Computed values

formula & symmetry & case & theory & remark & result \\
\hline
vacant oxygen site near the boundary between amorphous SiO₂ and the (2̄01) face of β-phase Ga₂O₃ & - & 3.8 Å into β-Ga₂O₃ from interface 2, site bonded to 3 Ga & hybrid DFT (HSE06) & one site in one model; a metastable level; this method missed its lab check; includes rebonding & vertical level above valence band of β-Ga2O3 (charge +1 to 0) 3.73 eV; Franck-Condon relaxation energy in charge state 0 after the vertical transition from +1 1.42 eV; vertical level above valence band of β-Ga2O3 (charge 0 to +1) 0.99 eV; Franck-Condon relaxation energy in charge state +1 after the vertical transition from 0 1.32 eV; mass-weighted displacement ΔQ between charge states +1 and 0 3.8 amu^½ Å \\
h-BN & - & Al incorporated on the B sublattice next to O incorporated on the N sublattice, -1 charge state, lattice parameters fixed at experimental values & DFT (r2SCAN) & - & mean QTAIM charge q(N) of 2 atoms 1.9 Å from the centre of the defect -2.24 e; mean QTAIM charge q(B) of 2 atoms 2.1 Å from the centre of the defect 2.25 e; mean QTAIM charge q(B) of 2 atoms 2.6 Å from the centre of the defect 2.22 e; mean QTAIM charge q(N) of 2 atoms 2.6 Å from the centre of the defect -2.22 e; Bader charge of one B atom 2.8 Å from the defect center 1.06 e; mean QTAIM charge q(B) of 2 atoms 3.0 Å from the centre of the defect 2.22 e \\
amorphous InGaZnO₄ quenched at 270 K/ps & - & O atom (bonded to 3 Ga; 2.89 Å from the defect) at an O vacancy with one H 3.6 Å away (charge -1; as H on metal; the missing O was bonded to 2 In and 1 Ga; the metals nearest to the vacant site are Zn at 1.5 Å, In at 1.9 Å, Zn at 2.1 Å, Zn at 2.6 Å and Ga at 3.0 Å) & DFT (r2SCAN) & such values missed their lab check; a learned potential made the glass; metals trap two of the electrons, and in HSE06 such forms are almost never as stable as charge +1; includes a lasting rearrangement of the glass; the sign means little, as η is near 1 & NQCC C_Q for ¹⁷O -3.98 MHz; quadrupolar asymmetry 0.92 \\
diamond-cubic Ge & Fd-3m & B on Ge's site next to P on Ge's site, at the measured lattice, charge 0, C3v symmetry, atom: the defect's P, with 1 B and 3 Ge as neighbours & DFT (r2SCAN) & - & Einstein frequency along the stiffest axis (all other atoms fixed) 307 cm^-1; Einstein-oscillator wavenumber ν̃_E for one atom vibrating along its second-stiffest axis in an otherwise rigid lattice 307 cm^-1; Einstein wavenumber along the softest principal axis (all other atoms fixed) 304 cm^-1 \\